wurtzite Zn0.67Mg0.33O:Y with 4.17% cation-site substitution and 2.08% of cation sites vacant for charge compensation, fully relaxed, single Zn29Mg16Y2O48 SQS, single domain by LDA (remark: the same calculation in r2SCAN+rVV10 missed its lab check) → piezoelectric coefficient d33 20.3 pm/V, piezoelectric coefficient d31 -8.5 pm/V, piezoelectric coefficient d15 -10.0 pm/V, d33,f piezo coefficient of a clamped thin film (c-axis direction) 9.83 pm/V
Si(111), with one H on each top Si atom, etch step (*Si)Si(OH)3 + HF(g) → *SiH + SiF(OH)3(g) (HF breaking the last Si-Si back bond; once the site has reacted with 2 H2O), 1.15 nm² cell by ωB97M-V//r2SCAN+rVV10 with a CCSD(T) cluster correction (remark: r2SCAN+rVV10 missed its lab check on barriers) → E_a from the adsorbed state 1.91 eV, transition-state energy vs. reactants at infinite separation 1.44 eV, backward barrier from the adsorbed product state 3.65 eV
surface-hydroxylated m-HfO2(-111) (2.3 OH_t and 2.3 OH_br per nm²), C atom (bonded to 3 H and Al, and to Hf of the surface; one of 2 alike) of intact adsorbed AlMe3, θ = 0.76 nm⁻² by r2SCAN+rVV10 → min. C-H bond distance 1.09 angstrom, length of the longest carbon–hydrogen bond 1.10 angstrom, length of the C–Al bond 2.08 angstrom, C–Hf bond length to the surface 2.56 angstrom, height h above the top non-H atom of the adsorbate-free slab 0.7 angstrom
SiO2/Si(001) interface (model 4), Si dangling bond (backed by three Si, a centre of the Pb family) near the interface, 1.3 Å into the Si from interface 1, total charge 0, reaction: Si• + H2 → Si-H + H by LC-ωPBE + transition-state theory with a kT/h prefactor (remark: one path at one site in one model; the released atom ends up bonded, not free; the same calculation in HSE06 missed its lab check) → base-10 logarithm of the zero-point-corrected forward rate in s⁻¹ at 125 °C 3.3, base-10 logarithm of the zero-point-corrected forward rate in s⁻¹ at 400 °C 7.5, log10(k_rev/s⁻¹) with zero-point energy correction at 125 °C 6.9, log10(k_rev/s⁻¹) with zero-point energy correction at 400 °C 9.6